Compound & Symmetry & Case & Functional & Remark & Result \\
\hline
clean Si-Co-Si trilayer-terminated CoSi2(111) & - & C atom (bonded to 2 F, and to Si and Co of the surface) of intact adsorbed CF2, surface coverage 0.91 nm⁻² & PBEsol ΔSCF on r2SCAN+rVV10 geometries & its lab check passed, but had no case like this; at best metastable, as a reacted form is lower & EB(C 1s) (EF = 0, calibrated to one experimental line) 286.76 eV \\
InP (F-43m) with Si on 3.12% of the P sites (6.1×10²⁰ cm⁻³) & - & periodic array of neutral dopants, at the undoped r2SCAN+rVV10 lattice, no spin-orbit coupling & DFT-r2SCAN & the same calculation in HSE06 missed its lab check & Burstein–Moss shift of the undoped host at the same hole concentration in the rigid-band approximation 0.324 eV; optical hole mass with EF shifted rigidly in the undoped host bands to give the same hole count 0.512 mₑ; unscreened plasmon energy of the undoped host at matched hole density in the rigid-band approximation (RBA) 1.28 eV \\
Si42C10O64 model of amorphous silicon oxycarbide containing 9 at.% carbon and no hydrogen & - & one HCl molecule, at the migration bottleneck of one glass model, inside a ring with 9 Si and 9 O members, centred 2.43 Å from the nearest atom before gas insertion, tightest contact 2.16 Å from guest H to host O & r2SCAN+rVV10 & the glass is a bond-switching model; for the intact gas, which may also react with the glass; the top is approximate, as no saddle converged & hop distance over the barrier 5.3 Å; Δr_max of the glass atoms (initial to final state of the jump) 0.1 Å; single-jump Ea from the less stable side (coarser settings) 0.75 eV; ΔE‡ for that one hop from the deeper to the shallower site (coarser settings) 0.97 eV \\
amorphous In-Zn oxide (In:Zn = 1:2) & - & O atom (bonded to 3 In and 1 Zn; 3.82 Å from the defect) at interstitial H (charge +1; as a hydroxyl; nearest metals Zn at 2.3 Å, Zn at 2.4 Å, In at 2.4 Å, Zn at 2.4 Å and In at 2.8 Å) & DFT-r2SCAN & not checked against measurements; a learned potential made the glass; without the cell's charged background, about 0.2 eV higher per unit of positive charge; with the core hole its sign may differ & O 1s XPS binding energy shift (initial-state approximation) referenced to the mean of all O sites in the defect-free film 0.41 eV; O 1s binding energy shift without final-state effects, relative to the same atom in the absence of the defect 0.12 eV \\
amorphous In-Ga-Zn-O (In:Ga:Zn = 3:1:2) & - & O atom (neighbours Zn at 1.93 Å (which has 5 O), In at 2.10 Å (6 O), In at 2.16 Å (5 O), In at 2.21 Å (5 O)), defect-free, melt-quenched sample 3, broadened by 1 eV, energy scale aligned to the experimental peak of ZnO & LAK with a full core hole on r2SCAN geometries & such values missed their lab check; a learned potential made the glass & O K-edge XANES onset energy at σ = 0.25 Mb 531.77 eV; center of gravity of the O K-edge absorption from 528 to 548 eV 538.70 eV; energy of the 1st of 4 peaks in the oxygen K-edge X-ray absorption spectrum 533.2 eV; energy position of oxygen K-edge XANES peak 2 of 4 534.9 eV; position of the 3rd of 4 oxygen K-edge X-ray absorption peaks 539.5 eV; position of the 4th of 4 absorption peaks at the O K edge 544.4 eV \\
a-SiO2 (4.1 OH/nm²) & - & reaction [C4H9O3P]H* + HfCl4 → [C4H9O3P]HfCl3* + HCl at a full inhibitor layer of butylphosphonic acid (bound by BuPO3H2 + OH* → PC4H10O3* + H2O; 3.4 per nm²), less one molecule per cell,, lateral cell area: 1.45 nm² & ωB97M-V//r2SCAN+rVV10 & not checked against measurements; one patch of a glass that a learned potential made; the separated products may be too high; the slab has a lower form & reaction energy from the separated reactants to the separated products -1.36 eV \\
polar orthorhombic hafnium oxide & Pca21, no. 29 & N at the O position (NO), lowest-energy structure taken separately for each charge & DFT-HSE06 & its two charges lie on unlike sites or axes; not checked against measurements & acceptor level (0/-) above Ev 1.93 eV; pressure derivative of the (0/-1) level position above the valence-band maximum 5 meV/GPa; linear pressure coefficient of E_CBM − ε(0/-1) 4 meV/GPa \\
Mo(110) with an adatom & - & reaction Mo* + 2 Hacac(g) → Mo(acac)2(g) + H2(g) at the added Mo atom (originally bonded to 4 Mo), lateral cell area of 1.75 nm² & r2SCAN+rVV10 & not checked against measurements & total reaction energy per atom removed 0.43 eV \\